Calculations on monoclinic Sc-Pd-Al compound Sc2Pd3Al9 in C2/c, no. 15 with r²SCAN yield an electrons per atom (filled shells, Sc 3d) of 2.1, a band centre from the Fermi level (filled shells, Sc 3d) of -2.18 eV, an electrons per atom (filled shells, Pd 4d) of 9.3, a band centre from the Fermi level (filled shells, Pd 4d) of -5.10 eV, an electrons per atom (filled shells, Al 3p) of 2.2 and a band centre from the Fermi level (filled shells, Al 3p) of -4.29 eV.
With r²SCAN, we obtain for tetragonal La-Ag-Al compound LaAgAl3 in I4mm, no. 107 an electrons per atom (filled shells, La 5d) of 2.3, a band centre from the Fermi level (filled shells, La 5d) of -2.04 eV, an electrons per atom (filled shells, La 4f) of 0.1, a band centre from the Fermi level (filled shells, La 4f) of -1.57 eV, an electrons per atom (filled shells, Ag 4d) of 9.7 and a band centre from the Fermi level (filled shells, Ag 4d) of -5.83 eV.
Calculations on tetragonal Y2Ni3AlSi4 (yttrium nickel aluminum silicide) in P-4m2, no. 115 with r²SCAN yield an electrons per atom (filled shells, Y 4d) of 2.3, a band centre from the Fermi level (filled shells, Y 4d) of -3.05 eV, an electrons per atom (filled shells, Ni 3d) of 8.9, a band centre from the Fermi level (filled shells, Ni 3d) of -2.52 eV, an electrons per atom (filled shells, Al 3p) of 2.3 and a band centre from the Fermi level (filled shells, Al 3p) of -4.73 eV.
With r²SCAN, we obtain for tetragonal Sr2Zn4GaSi3 (strontium zinc gallium silicide) in P-4m2, no. 115 an electrons per atom (filled shells, Si 3p) of 3.9 and a band centre from the Fermi level (filled shells, Si 3p) of -2.83 eV.